Relaxed structures from a DFT study of interstitial O near the interface of amorphous HfO2 on amorphous In2O3

They can include metastable forms and reference structures, such as a clean host or a free molecule. Learned potentials proposed many of the starting structures, and made any amorphous part.

A periodic cell (Hf40In52O159, charge +2), relaxed in HSE06:
251
Lattice="11 0 0 0 11 0 0 0 26.2338" pbc="T T T"
O 7.848 3.632 -0.001
O 10.86 9.519 0.009
Hf 7.72 8.12 0.232
O 9.537 7.174 0.279
O 5.787 9.432 0.324
O 0.004 4.556 0.419
Hf 5.674 5.452 0.353
In 1.831 5.655 0.47
O 3.951 6.38 0.512
In 9.813 0.247 0.641
O 1.031 0.872 0.579
O 7.723 0.891 0.758
O 2.719 3.662 0.997
O 2.693 9.728 1.085
In 4.131 8.289 1.243
In 5.726 0.329 1.414
In 0.759 2.907 1.424
O 3.787 1.275 1.613
O 6.664 7.012 1.613
O 8.648 9.345 1.686
O 9.908 1.973 1.936
In 10.753 8.297 1.859
O 1.543 7.2 1.984
In 7.941 2.84 2.069
O 5.64 4.556 2.134
In 2.098 0.167 2.449
O 6.12 1.993 2.675
In 4.216 3.066 2.691
O 1.04 4.749 2.936
O 0.231 10.123 3.056
O 8.322 4.636 3.2
O 1.358 1.948 3.316
O 4.242 7.596 3.251
In 7.493 9.213 3.348
O 5.656 10.22 3.3
In 6.594 5.903 3.427
In 10.225 5.332 3.697
In 2.431 6.421 3.667
O 10.097 7.429 3.746
In 10.302 1.451 3.962
O 8.274 1.965 4.133
O 3.521 4.543 4.151
O 7.206 7.566 4.463
O 2.666 10.556 4.527
In 6.358 0.959 4.581
O 4.305 2.042 4.656
In 1.628 3.6 4.653
In 4.238 9.075 4.747
O 10.47 3.427 4.833
In 0.783 9.521 4.995
O 7.893 10.399 4.987
O 2.252 7.988 5.163
O 6.433 5.031 5.396
In 8.307 3.623 5.456
O 1.287 5.535 5.62
In 8.967 7.505 5.602
O 10.723 0.413 5.695
In 4.819 3.735 5.797
O 9.314 5.501 5.827
In 3.182 0.897 6.116
O 6.679 2.44 6.202
O 5.107 10.772 6.177
O 1.78 2.628 6.505
O 4.664 7.965 6.535
O 10.385 8.832 6.487
In 9.006 10.5 6.675
In 2.63 6.719 6.853
In 10.877 4.778 7.046
In 6.017 6.357 7.062
O 4.174 5.24 7.169
O 7.617 7.83 7.187
O 4.189 2.361 7.448
O 9.612 3.03 7.418
In 0.308 1.537 7.524
O 1.891 10.949 7.611
In 5.964 1.326 7.782
In 5.691 9.355 7.823
O 7.411 10.758 8.077
O 1.593 5.117 8.274
O 10.131 0.051 8.409
O 1.768 7.777 8.417
In 2.928 3.595 8.499
O 7.192 5.18 8.587
O 9.936 6.138 8.553
In 0.389 9.284 8.594
O 4.703 10.939 8.967
In 8.104 7.218 9.134
O 5.874 7.701 9.099
In 8.492 3.355 9.22
O 1.464 2.18 9.385
O 6.543 2.401 9.511
In 2.67 0.352 9.572
O 10.373 4.26 9.682
O 9.562 8.786 9.657
O 10.351 5.647 9.813
In 1.701 6.348 9.97
In 8.647 10.768 10.001
O 3.956 4.327 10.136
In 5.954 4.532 10.149
O 1.418 9.943 10.398
O 9.312 1.843 10.557
In 5.627 0.795 10.769
O 6.678 9.987 10.813
In 0.39 2.882 11.109
In 5.648 8.012 11.149
O 7.775 4.273 11.23
O 3.317 7.303 11.153
O 7.867 7.334 11.204
O 3.67 1.115 11.25
O 1.654 4.772 11.505
O 0.529 7.226 11.484
O 5.683 5.943 11.716
In 9.699 8.243 11.789
In 1.927 8.718 11.994
O 9.021 10.259 12.047
In 3.674 5.375 12.104
O 6.748 1.203 12.416
In 8.279 2.618 12.376
O 10.232 3.725 12.726
In 7.642 5.855 12.729
O 1.112 1.754 12.768
In 3.16 2.132 12.968
In 0.23 5.562 12.966
O 4.445 3.686 13.132
O 5.744 8.702 13.127
In 7.111 10.268 13.155
O 0.164 9.058 13.338
O 9.481 6.776 13.361
O 3.128 9.155 13.561
In 10.165 10.822 13.693
O 9.284 1.655 13.969
O 7.195 3.496 14.128
O 1.492 4.138 14.246
O 3.96 6.132 14.161
Hf 0.169 2.694 14.541
O 3.685 1.012 14.597
O 6.705 6.016 14.568
O 8.759 9.399 14.63
Hf 5.407 4.331 14.836
O 0.782 6.538 14.756
Hf 4.505 8.157 14.762
In 2.24 10.493 14.864
O 6.897 0.379 15.109
O 0.5 0.594 15.122
Hf 10.459 8.028 15.169
Hf 2.415 5.559 15.541
Hf 7.952 2.245 15.584
O 9.688 3.655 15.607
O 1.196 8.908 15.738
O 6.225 8.463 15.762
O 3.576 3.906 15.913
O 3.877 9.795 16.079
Hf 4.938 0.666 16.206
O 5.906 2.645 16.235
O 9.198 6.542 16.239
O 3.338 7.255 16.327
Hf 7.145 6.854 16.449
O 9.153 0.837 16.538
Hf 8.051 10.096 16.49
O 0.925 2.496 16.55
O 5.704 5.374 16.706
O 9.99 9.316 16.871
Hf 9.399 4.749 17.258
Hf 0.101 0.855 17.403
O 8.041 3.256 17.438
O 1.735 5.104 17.373
Hf 2.249 8.57 17.408
O 6.256 10.756 17.47
O 3.653 1.21 17.615
Hf 2.574 3.177 17.648
O 7.783 8.395 17.751
O 1.487 10.467 17.88
Hf 6.255 4.013 18.015
O 0.641 7.522 18.109
O 7.654 5.633 18.235
O 4.405 3.478 18.551
O 10.606 4.478 18.764
Hf 9.903 8.646 18.822
O 8.482 10.4 18.799
O 1.49 1.738 18.924
O 10.074 1.596 19.033
Hf 6.565 9.707 19.13
O 3.17 9.115 19.186
Hf 2.918 0.205 19.378
Hf 1.191 5.862 19.361
O 5.825 7.882 19.374
O 3.11 6.361 19.533
O 2.134 3.941 19.633
O 9.018 7.242 19.907
O 4.969 10.763 19.911
Hf 0.23 2.968 20.135
O 6.136 4.485 20.079
Hf 7.132 6.426 20.22
O 10.486 9.935 20.247
Hf 8.948 0.612 20.433
Hf 4.094 3.687 20.526
Hf 4.011 7.725 20.494
O 7.212 1.82 20.614
O 0.462 7.456 20.618
O 3.661 1.727 20.787
O 7.198 10.261 21.055
O 0.271 4.927 21.167
O 1.913 10.787 21.204
O 8.422 5.153 21.282
O 9.594 2.483 21.351
Hf 5.636 0.797 21.544
O 5.455 6.682 21.475
Hf 0.83 9.124 21.719
Hf 7.438 3.517 21.848
Hf 9.891 6.549 21.839
O 1.094 2.493 21.988
O 3.195 4.732 21.975
O 7.787 7.59 22.021
O 2.761 8.122 22.018
O 5.371 2.87 22.144
O 9.325 0.129 22.384
O 10.002 8.529 22.636
O 4.258 10.954 22.736
Hf 2.478 1.097 22.81
Hf 8.044 9.567 22.895
Hf 1.319 4.46 22.997
O 0.696 6.487 23.143
O 6.433 4.822 23.179
Hf 10.227 1.795 23.294
Hf 6.408 6.848 23.36
O 6.78 0.349 23.529
O 8.207 2.805 23.534
Hf 4.424 4.418 23.625
O 6.138 8.877 23.623
O 0.826 0.621 23.835
O 3.002 2.84 23.816
O 1.135 9.062 23.812
O 9.298 6.26 23.92
O 4.499 6.47 23.907
O 10.77 3.658 24.001
Hf 2.587 7.338 23.972
O 2.485 5.236 24.504
Hf 5.011 10.326 24.537
Hf 10.463 7.881 24.682
O 8.569 8.999 24.797
O 3.147 0.467 24.865
O 3.492 8.934 24.943
O 9.353 1.14 25.037
Hf 7.431 1.782 25.114
In 9.434 4.721 25.327
O 6.863 6.591 25.368
O 5.014 3.875 25.499
Hf 1.732 10.17 25.515
O 5.496 1.107 25.617
O 1.257 7.348 25.574
In 3.573 2.256 25.881

A periodic cell (Hf40In52O159, charge +1, net moment 1 μB), relaxed in HSE06:
251
Lattice="11 0 0 0 11 0 0 0 26.2338" pbc="T T T"
O 10.873 9.512 0.015
O 9.544 7.173 0.291
Hf 7.717 8.121 0.272
O 5.778 9.409 0.316
O 0.018 4.571 0.426
Hf 5.698 5.442 0.402
O 1.056 0.884 0.546
In 1.855 5.662 0.484
O 3.978 6.38 0.492
In 9.824 0.234 0.642
O 7.737 0.864 0.741
O 2.728 3.675 0.995
O 2.712 9.759 1.069
In 4.091 8.273 1.271
In 5.75 0.297 1.425
In 0.773 2.916 1.412
O 3.81 1.279 1.607
O 6.7 6.991 1.647
O 8.652 9.337 1.712
O 9.923 1.977 1.883
O 1.642 7.266 1.949
In 10.782 8.298 1.869
In 7.951 2.833 2.056
O 5.613 4.585 2.192
In 2.12 0.2 2.436
O 6.121 1.994 2.636
In 4.21 3.066 2.716
O 1.036 4.842 2.959
O 0.21 10.22 3.018
O 8.308 4.644 3.128
O 1.407 2.001 3.278
O 4.278 7.578 3.267
O 5.722 10.182 3.301
In 7.594 9.177 3.45
In 6.614 5.926 3.497
In 10.18 5.397 3.664
In 2.424 6.429 3.676
O 10.235 7.513 3.793
In 10.331 1.425 3.899
O 8.281 1.938 4.068
O 3.492 4.524 4.18
O 7.408 7.515 4.545
O 2.67 10.564 4.488
In 6.367 0.962 4.56
O 4.368 2.027 4.657
O 10.456 3.376 4.729
In 1.564 3.644 4.689
In 4.249 9.091 4.738
In 0.759 9.512 4.928
O 7.88 10.45 5.025
O 2.244 8.01 5.125
In 8.348 3.574 5.408
O 6.393 5.055 5.45
O 9.294 5.418 5.647
O 10.743 0.481 5.678
O 1.302 5.55 5.707
In 4.808 3.745 5.806
In 9.057 7.429 5.936
In 3.192 0.894 6.099
O 6.745 2.424 6.202
O 5.107 10.75 6.177
O 1.841 2.616 6.487
O 4.64 7.94 6.489
O 10.412 8.967 6.463
In 9.031 10.599 6.669
In 2.67 6.778 6.835
In 10.804 4.994 7.144
O 4.128 5.222 7.221
In 5.974 6.357 7.166
O 7.494 7.894 7.312
O 4.221 2.376 7.442
In 0.344 1.572 7.514
O 9.711 3.121 7.494
O 1.912 10.967 7.587
In 5.963 1.299 7.753
In 5.73 9.306 7.83
O 9.964 6.694 7.903
O 7.433 10.785 8.091
O 10.156 0.087 8.41
O 1.494 5.053 8.415
O 1.85 7.8 8.418
In 2.928 3.611 8.479
In 0.357 9.22 8.547
O 7.259 5.145 8.618
O 4.712 10.926 8.951
In 8.357 7.08 9.117
O 5.638 7.625 9.078
In 8.471 3.3 9.195
O 1.466 2.181 9.394
In 2.668 0.325 9.543
O 6.537 2.386 9.494
O 9.588 8.837 9.703
O 10.242 4.425 9.915
In 1.732 6.373 9.97
In 8.657 10.767 9.987
O 3.96 4.294 10.15
In 5.953 4.527 10.154
O 1.412 9.926 10.367
O 9.311 1.857 10.563
O 9.903 5.5 10.561
In 5.623 0.777 10.737
O 6.678 9.972 10.799
In 0.406 2.857 11.117
O 7.854 7.336 11.147
In 5.675 7.995 11.096
O 3.664 1.071 11.243
O 3.288 7.273 11.192
O 7.72 4.227 11.278
O 0.514 7.244 11.431
O 1.646 4.758 11.519
O 5.672 5.937 11.722
In 9.684 8.263 11.787
In 1.919 8.726 11.973
In 3.666 5.35 12.106
O 8.996 10.279 12.064
O 6.712 1.191 12.41
In 8.264 2.588 12.398
In 7.623 5.87 12.7
O 1.12 1.723 12.778
O 10.238 3.676 12.761
In 0.19 5.554 12.904
In 3.174 2.095 12.954
O 4.438 3.663 13.143
O 5.742 8.668 13.106
In 7.083 10.257 13.137
O 9.461 6.787 13.349
O 0.157 9.049 13.33
O 3.119 9.145 13.554
In 10.151 10.802 13.713
O 9.268 1.629 13.988
O 7.179 3.445 14.16
O 3.965 6.106 14.167
O 1.491 4.112 14.255
Hf 0.169 2.681 14.537
O 3.688 0.991 14.601
O 6.717 5.979 14.563
O 8.757 9.365 14.638
O 0.774 6.515 14.711
Hf 4.497 8.132 14.738
Hf 5.407 4.306 14.839
In 2.233 10.477 14.859
O 6.892 0.351 15.112
O 0.496 0.576 15.134
Hf 10.454 7.999 15.159
Hf 2.401 5.536 15.523
Hf 7.948 2.217 15.605
O 9.684 3.623 15.627
O 1.189 8.885 15.731
O 6.21 8.43 15.751
O 3.576 3.892 15.922
O 3.865 9.773 16.082
Hf 4.936 0.642 16.21
O 9.199 6.514 16.237
O 5.901 2.615 16.262
O 3.327 7.235 16.314
Hf 7.142 6.83 16.442
Hf 8.053 10.065 16.489
O 9.153 0.804 16.55
O 0.931 2.48 16.56
O 5.706 5.352 16.707
O 9.986 9.278 16.875
Hf 9.395 4.728 17.265
Hf 0.105 0.843 17.405
O 1.73 5.09 17.368
Hf 2.257 8.558 17.396
O 8.039 3.232 17.46
O 6.257 10.73 17.472
O 3.653 1.19 17.621
Hf 2.577 3.166 17.648
O 7.772 8.373 17.744
O 1.485 10.451 17.882
Hf 6.253 3.994 18.021
O 0.651 7.506 18.109
O 7.651 5.616 18.239
O 4.406 3.458 18.562
O 10.607 4.465 18.768
Hf 9.917 8.628 18.829
O 8.488 10.374 18.805
O 1.495 1.722 18.934
O 10.075 1.584 19.034
Hf 6.57 9.687 19.132
O 3.174 9.1 19.18
Hf 2.922 0.189 19.381
Hf 1.194 5.85 19.358
O 5.824 7.864 19.375
O 3.112 6.348 19.538
O 2.138 3.93 19.633
O 9.01 7.236 19.912
O 4.975 10.745 19.916
Hf 0.236 2.955 20.137
O 6.134 4.472 20.087
Hf 7.13 6.412 20.23
O 10.494 9.927 20.248
Hf 8.954 0.595 20.435
Hf 4.099 3.67 20.536
Hf 4.013 7.714 20.497
O 7.219 1.806 20.617
O 0.452 7.45 20.61
O 3.663 1.711 20.795
O 7.205 10.245 21.058
O 0.276 4.916 21.167
O 1.917 10.774 21.208
O 8.428 5.137 21.282
O 9.605 2.466 21.352
O 5.459 6.679 21.479
Hf 5.647 0.777 21.551
Hf 0.83 9.115 21.724
Hf 9.892 6.538 21.844
Hf 7.438 3.505 21.853
O 1.104 2.487 21.989
O 3.201 4.721 21.978
O 7.79 7.569 22.035
O 2.754 8.115 22.012
O 5.378 2.853 22.15
O 9.334 0.115 22.385
O 9.999 8.517 22.639
O 4.266 10.938 22.736
Hf 2.496 1.093 22.809
Hf 8.049 9.555 22.905
Hf 1.325 4.452 22.999
O 0.702 6.476 23.131
O 6.433 4.817 23.18
Hf 10.236 1.785 23.294
Hf 6.409 6.842 23.381
O 6.788 0.337 23.526
O 8.215 2.79 23.53
Hf 4.426 4.419 23.642
O 6.138 8.871 23.615
O 0.839 0.612 23.829
O 3.01 2.837 23.821
O 1.127 9.054 23.815
O 9.306 6.249 23.927
O 4.493 6.474 23.891
O 10.777 3.648 24.006
Hf 2.581 7.334 23.971
O 2.492 5.231 24.503
Hf 5.014 10.31 24.55
Hf 10.458 7.877 24.695
O 8.565 8.989 24.809
O 3.163 0.471 24.855
O 3.482 8.935 24.93
O 9.364 1.123 25.028
Hf 7.44 1.765 25.114
In 9.444 4.717 25.339
O 6.86 6.593 25.388
O 5.025 3.88 25.514
Hf 1.735 10.187 25.506
O 5.509 1.093 25.618
O 1.25 7.325 25.566
In 3.593 2.252 25.893
O 7.85 3.622 26.219

A periodic cell (Hf40In52O159, charge +1, net moment 1 μB), relaxed in HSE06:
251
Lattice="11 0 0 0 11 0 0 0 26.2338" pbc="T T T"
O 10.877 9.486 0.028
Hf 7.731 8.116 0.243
Hf 5.582 5.493 0.326
O 9.529 7.162 0.301
O 5.803 9.442 0.287
O 10.998 4.526 0.383
In 9.836 0.219 0.626
O 1.062 0.831 0.554
In 1.794 5.658 0.567
O 3.877 6.42 0.562
O 7.748 0.842 0.738
O 2.736 3.638 0.974
O 2.741 9.68 1.097
In 4.247 8.297 1.345
In 5.757 0.319 1.397
In 0.772 2.867 1.364
O 3.819 1.255 1.596
O 6.525 7.12 1.634
O 8.644 9.316 1.715
O 9.927 1.939 1.911
In 10.725 8.32 1.909
In 7.973 2.831 2.019
O 5.667 4.572 2.081
O 1.482 7.199 2.067
In 2.131 0.133 2.438
In 4.267 3.063 2.639
O 6.157 1.991 2.65
O 1.04 4.702 2.839
O 8.358 4.688 2.958
O 0.221 10.156 3.078
O 1.373 1.913 3.25
O 4.196 7.624 3.342
O 5.667 10.204 3.264
In 6.657 5.887 3.394
In 7.495 9.191 3.393
In 10.223 5.322 3.562
In 2.407 6.47 3.75
O 10.088 7.426 3.763
In 10.328 1.431 3.94
O 8.312 2.029 4.113
O 3.579 4.538 4.074
In 1.727 3.554 4.518
O 7.232 7.529 4.491
O 2.659 10.583 4.516
In 6.357 0.962 4.56
O 4.319 2.043 4.624
O 10.579 3.401 4.822
In 4.204 9.094 4.825
In 0.778 9.568 5.038
O 7.893 10.459 4.971
O 2.229 8.052 5.288
O 6.459 5.013 5.374
In 8.313 3.577 5.513
O 1.437 5.539 5.486
O 9.32 5.409 5.582
O 10.715 0.438 5.705
In 8.999 7.439 5.668
In 4.813 3.757 5.762
In 3.205 0.906 6.116
O 5.081 10.732 6.136
O 6.676 2.413 6.172
O 1.781 2.61 6.423
O 10.349 8.876 6.483
O 4.636 7.962 6.606
In 0.004 4.574 6.732
In 8.993 10.522 6.686
In 6.036 6.378 7.04
In 2.613 6.735 6.962
O 4.21 5.251 7.172
O 7.58 7.887 7.192
O 4.218 2.385 7.408
O 9.615 3.08 7.425
In 0.363 1.519 7.54
O 10.066 6.403 7.633
O 1.921 10.914 7.602
In 6.023 1.423 7.839
In 5.662 9.42 7.828
O 1.581 5.001 8.097
O 7.403 10.8 8.077
O 10.141 0.086 8.412
In 2.991 3.598 8.53
O 1.575 7.617 8.535
O 7.266 5.312 8.617
In 0.38 9.29 8.639
O 9.949 6.56 8.908
O 4.72 0.035 8.958
In 7.949 7.431 9.225
O 5.834 7.825 9.162
In 8.733 3.565 9.345
O 1.534 2.156 9.354
O 6.632 2.474 9.54
In 2.69 0.349 9.595
O 9.509 8.92 9.72
In 0.964 5.951 9.843
O 10.548 4.332 9.918
In 8.636 10.868 10.037
In 6.032 4.55 10.146
O 4.041 4.251 10.152
O 1.421 9.948 10.404
O 9.305 1.86 10.612
In 5.627 0.903 10.793
O 6.654 10.082 10.855
In 0.358 2.855 11.105
In 5.537 8.072 11.226
O 3.664 1.121 11.288
O 7.833 4.333 11.277
O 3.478 7.423 11.265
O 7.827 7.446 11.297
O 0.423 7.161 11.444
O 1.69 4.788 11.55
O 5.711 5.949 11.703
In 9.672 8.299 11.841
In 1.927 8.614 11.921
In 3.67 5.431 12.009
O 8.997 10.319 12.098
In 8.288 2.658 12.427
O 6.72 1.292 12.461
In 7.63 5.917 12.75
O 1.095 1.752 12.763
O 10.225 3.709 12.834
In 3.137 2.181 12.985
In 0.21 5.536 12.99
O 4.43 3.727 13.124
In 7.089 10.336 13.144
O 5.755 8.758 13.196
O 0.17 9.042 13.311
O 9.479 6.791 13.408
O 3.087 9.094 13.559
In 10.17 10.811 13.725
O 9.267 1.638 14.01
O 7.195 3.509 14.178
O 3.972 6.123 14.179
O 1.503 4.106 14.276
O 3.677 1.012 14.592
Hf 0.158 2.685 14.555
O 6.694 6.034 14.582
O 8.78 9.374 14.659
Hf 5.393 4.341 14.823
O 0.788 6.519 14.762
Hf 4.495 8.144 14.761
In 2.239 10.469 14.813
O 6.896 0.366 15.123
O 0.512 0.583 15.131
Hf 10.449 8.003 15.175
Hf 2.426 5.545 15.539
Hf 7.945 2.236 15.613
O 9.687 3.636 15.655
O 1.178 8.906 15.737
O 6.202 8.447 15.813
O 3.583 3.888 15.924
O 3.855 9.788 16.077
Hf 4.928 0.651 16.203
O 5.9 2.623 16.259
O 9.2 6.529 16.267
O 3.329 7.243 16.344
Hf 7.134 6.841 16.464
Hf 8.052 10.077 16.498
O 9.151 0.816 16.556
O 0.924 2.477 16.575
O 5.697 5.362 16.714
O 9.993 9.305 16.893
Hf 9.391 4.737 17.287
Hf 0.103 0.83 17.406
O 1.751 5.089 17.386
Hf 2.244 8.568 17.398
O 8.036 3.237 17.474
O 6.25 10.737 17.476
O 3.652 1.186 17.623
Hf 2.574 3.158 17.649
O 7.79 8.376 17.774
O 1.485 10.449 17.904
Hf 6.243 3.994 18.014
O 0.648 7.506 18.128
O 7.641 5.617 18.252
O 4.404 3.447 18.563
O 10.615 4.461 18.779
Hf 9.902 8.622 18.826
O 8.479 10.383 18.806
O 1.498 1.713 18.941
O 10.082 1.57 19.036
Hf 6.564 9.682 19.129
O 3.171 9.077 19.193
Hf 2.921 0.177 19.38
Hf 1.207 5.841 19.368
O 5.83 7.852 19.397
O 2.138 3.915 19.642
O 3.13 6.314 19.574
O 9.035 7.2 19.914
O 4.969 10.733 19.915
Hf 0.241 2.943 20.136
O 6.133 4.464 20.091
Hf 7.136 6.401 20.232
O 10.485 9.9 20.26
Hf 8.955 0.584 20.43
Hf 4.095 3.661 20.532
Hf 4.017 7.699 20.516
O 7.218 1.788 20.611
O 0.482 7.425 20.645
O 3.664 1.698 20.797
O 7.2 10.226 21.056
O 0.284 4.904 21.179
O 1.923 10.746 21.209
O 9.606 2.452 21.345
O 8.43 5.123 21.29
Hf 5.643 0.764 21.544
O 5.464 6.662 21.514
Hf 0.838 9.092 21.739
Hf 7.444 3.484 21.841
Hf 9.901 6.52 21.845
O 1.106 2.462 21.989
O 3.207 4.711 21.985
O 7.801 7.563 22.023
O 2.77 8.074 22.049
O 5.38 2.839 22.148
O 9.331 0.097 22.379
O 10.009 8.499 22.653
O 4.268 10.917 22.732
Hf 2.494 1.062 22.805
Hf 8.052 9.536 22.893
Hf 1.329 4.433 23.007
O 6.453 4.782 23.191
O 0.677 6.446 23.181
Hf 10.249 1.755 23.277
Hf 6.452 6.804 23.384
O 6.789 0.303 23.514
O 8.223 2.754 23.51
Hf 4.437 4.387 23.627
O 6.154 8.832 23.633
O 0.84 0.571 23.812
O 3.018 2.805 23.815
O 1.139 9.01 23.836
O 9.267 6.239 23.924
O 10.775 3.618 23.99
O 4.547 6.426 23.991
Hf 2.602 7.293 24.008
O 2.502 5.205 24.499
Hf 5.024 10.289 24.537
Hf 10.469 7.842 24.702
O 8.574 8.979 24.809
O 3.159 0.429 24.864
O 3.506 8.907 24.925
O 9.382 1.091 25.016
Hf 7.458 1.733 25.093
In 9.427 4.673 25.295
O 6.889 6.557 25.41
O 5.006 3.873 25.513
Hf 1.764 10.115 25.529
O 5.512 1.097 25.593
O 1.263 7.313 25.603
In 3.586 2.224 25.868
O 7.89 3.54 26.175

A periodic cell (Hf40In52O159), relaxed in HSE06:
251
Lattice="11 0 0 0 11 0 0 0 26.2338" pbc="T T T"
Hf 5.363 5.579 0.059
O 10.809 9.348 0.075
Hf 7.613 8.149 0.225
O 2.112 3.503 0.334
O 5.756 9.525 0.271
O 9.363 7.077 0.356
O 0.888 0.664 0.541
O 3.633 6.446 0.467
In 9.605 0.059 0.589
O 7.566 0.884 0.745
In 1.726 5.503 0.812
O 10.638 4.553 1.068
O 2.65 9.733 1.124
In 0.53 2.609 1.232
In 4.168 8.331 1.188
In 5.641 0.357 1.488
O 6.236 7.222 1.505
O 3.739 1.455 1.641
O 5.596 4.571 1.721
O 8.514 9.381 1.689
O 9.751 1.708 1.908
In 7.875 2.803 2.007
In 10.523 8.426 2.018
O 0.767 6.767 2.375
In 2.132 0.164 2.498
O 6.06 1.979 2.812
In 4.394 3.284 2.814
O 2.554 4.638 2.822
O 8.181 4.75 2.988
In 10.108 5.561 3.089
O 3.727 7.778 3.131
O 1.166 1.866 3.178
In 6.417 5.988 3.182
O 0.286 10.044 3.208
O 5.728 10.225 3.348
In 7.601 9.006 3.603
O 9.282 7.602 3.673
In 10.177 1.317 3.97
O 10.589 3.604 4.041
In 2.208 6.548 3.964
O 8.236 2.065 4.085
In 1.792 3.487 4.445
O 5.706 4.499 4.371
O 6.257 7.659 4.457
O 2.784 10.681 4.572
In 6.474 0.949 4.683
O 3.706 2.548 4.692
In 4.331 9.061 4.664
O 0.18 5.952 5.011
O 8.008 10.472 4.974
In 7.805 3.884 5.104
In 0.976 9.708 5.195
O 9.957 3.619 5.338
O 2.333 8.075 5.44
O 2.791 5.212 5.515
O 10.638 0.428 5.761
O 7.944 5.805 5.767
In 9.635 7.086 5.941
In 4.571 4.061 6.032
In 3.173 1.095 6.198
O 6.481 2.676 6.168
O 5.159 0.247 6.26
O 1.447 2.691 6.365
In 6.374 6.957 6.537
O 4.769 8.439 6.641
O 10.663 8.875 6.56
In 0.186 4.56 6.839
In 8.957 10.218 6.785
In 3.045 6.83 7.095
O 8.075 8.214 7.07
O 4.865 5.725 7.248
O 1.888 0.045 7.644
In 0.209 1.481 7.609
O 4.013 2.63 7.572
O 9.97 3.098 7.849
O 10.146 6.123 7.809
In 5.938 1.659 7.867
O 7.395 0.017 8.098
O 1.796 5.141 8.119
In 5.687 9.68 8.055
O 1.911 7.781 8.525
O 10.066 10.894 8.548
In 0.593 9.355 8.559
O 7.614 5.268 8.802
In 2.845 3.635 8.988
In 8.311 7.243 9.024
O 6.228 7.941 9.024
O 4.644 0.194 9.067
In 0.586 6.377 9.427
O 1.441 2.162 9.484
In 9.037 3.893 9.489
O 10.15 8.157 9.61
In 2.674 0.443 9.739
O 6.515 2.478 9.68
In 8.511 0.179 10.044
In 6.195 4.607 10.13
O 4.194 4.495 10.155
O 10.726 4.702 10.371
O 1.479 9.966 10.453
O 9.392 2.034 10.67
O 6.653 10.203 10.791
In 5.556 1.03 10.964
In 5.813 8.112 11.104
In 0.393 2.858 11.232
O 3.753 7.51 11.232
O 8.025 7.517 11.166
O 3.594 1.362 11.397
O 7.941 4.378 11.41
O 0.813 7.013 11.48
O 5.881 6.026 11.68
In 9.928 8.247 11.724
O 2.032 4.25 11.879
In 2.147 8.593 11.868
O 9.179 10.275 11.861
In 3.83 5.509 11.995
O 6.931 1.223 12.455
In 8.354 2.723 12.538
In 7.743 6.056 12.716
O 0.936 1.53 12.848
In 0.374 5.457 12.853
O 10.317 3.689 12.986
In 2.983 2.513 13.102
O 4.628 3.762 13.136
In 7.302 10.285 13.147
O 5.908 8.746 13.153
O 0.295 9.049 13.249
O 9.632 6.823 13.331
In 10.439 10.932 13.41
O 3.197 9.144 13.549
O 9.289 1.55 14.058
O 4.004 6.166 14.145
O 7.269 3.449 14.279
O 1.641 3.881 14.42
O 3.639 1.122 14.614
O 6.778 6.018 14.56
O 8.861 9.424 14.557
Hf 0.153 2.604 14.672
O 0.85 6.417 14.696
Hf 4.597 8.163 14.699
Hf 5.501 4.319 14.829
In 2.289 10.49 14.808
O 6.908 0.338 15.138
Hf 10.52 7.998 15.063
O 0.51 0.501 15.222
Hf 2.499 5.535 15.539
Hf 7.971 2.15 15.685
O 9.7 3.559 15.73
O 1.247 8.836 15.707
O 6.325 8.449 15.772
O 3.677 3.905 15.967
O 3.935 9.784 16.026
Hf 4.94 0.646 16.177
O 9.24 6.481 16.238
O 5.939 2.588 16.312
O 3.412 7.231 16.342
Hf 7.199 6.81 16.449
Hf 8.071 10.003 16.44
O 9.154 0.744 16.634
O 0.91 2.426 16.674
O 5.766 5.36 16.721
O 9.993 9.2 16.851
Hf 9.412 4.709 17.313
Hf 0.113 0.75 17.435
O 1.788 5.075 17.383
Hf 2.269 8.501 17.4
O 8.062 3.204 17.541
O 6.275 10.701 17.468
O 3.651 1.139 17.627
Hf 2.602 3.125 17.63
O 7.796 8.331 17.801
O 1.503 10.37 17.912
Hf 6.266 3.97 18.02
O 0.683 7.469 18.174
O 7.68 5.599 18.271
O 4.427 3.397 18.563
O 10.636 4.426 18.803
Hf 9.895 8.584 18.817
O 8.508 10.318 18.843
O 1.504 1.63 18.994
O 10.088 1.518 19.08
Hf 6.576 9.658 19.119
O 3.192 9.012 19.218
Hf 2.925 0.121 19.384
Hf 1.229 5.798 19.389
O 5.836 7.835 19.473
O 2.137 3.855 19.618
O 3.152 6.267 19.614
O 9.08 7.148 19.928
O 4.977 10.713 19.911
Hf 0.243 2.891 20.145
O 6.152 4.444 20.093
Hf 7.155 6.378 20.228
O 10.495 9.819 20.297
Hf 8.954 0.538 20.456
Hf 4.089 3.595 20.512
O 7.215 1.733 20.607
Hf 4.011 7.653 20.584
O 0.531 7.359 20.712
O 3.631 1.643 20.818
O 7.19 10.191 21.078
O 0.283 4.848 21.206
O 1.923 10.657 21.237
O 8.431 5.109 21.32
O 9.575 2.446 21.371
Hf 5.629 0.721 21.552
O 5.463 6.601 21.572
Hf 7.462 3.441 21.817
Hf 0.842 9.017 21.8
O 3.178 4.653 21.922
Hf 9.917 6.479 21.876
O 1.027 2.41 22.045
O 7.816 7.559 22.022
O 5.388 2.802 22.11
O 2.792 7.988 22.169
O 9.315 0.078 22.41
O 10.013 8.461 22.71
O 4.243 10.859 22.73
Hf 2.456 0.998 22.807
Hf 8.034 9.518 22.914
Hf 1.298 4.374 23.038
O 6.471 4.723 23.189
O 0.634 6.38 23.231
Hf 10.191 1.758 23.327
Hf 6.519 6.74 23.383
O 6.742 0.26 23.528
O 8.193 2.689 23.499
Hf 4.429 4.33 23.53
O 3.04 2.736 23.717
O 6.154 8.771 23.69
O 0.781 0.504 23.833
O 9.22 6.199 23.969
O 1.124 8.89 23.96
O 10.771 3.607 24.196
O 4.639 6.342 24.163
Hf 2.579 7.205 24.155
O 2.57 5.154 24.362
Hf 4.99 10.267 24.551
Hf 10.431 7.771 24.769
O 8.556 8.983 24.848
O 3.102 0.38 24.853
O 9.273 1.025 25.029
Hf 7.361 1.747 25.095
O 3.483 8.841 25.063
O 4.937 3.814 25.423
O 6.927 6.52 25.407
In 9.408 4.779 25.516
O 5.42 1.087 25.577
Hf 1.669 10.147 25.553
O 1.127 7.021 25.705
In 3.534 2.22 25.835
O 7.919 3.489 26.185
